Calculated properties

Q: What does DFT-r2SCAN give for orthorhombic Ho$_2$CuGe$_6$ in Amm2?
A: The electrons per atom (filled shells, Ho 5d) is 2.3, the band centre from the Fermi level (filled shells, Ho 5d) is -3.04 eV, the electrons per atom (filled shells, Cu 3d) is 9.7, the band centre from the Fermi level (filled shells, Cu 3d) is -4.49 eV, the electrons per atom (filled shells, Ge 4s) is 1.4 and the band centre from the Fermi level (filled shells, Ge 4s) is -8.89 eV.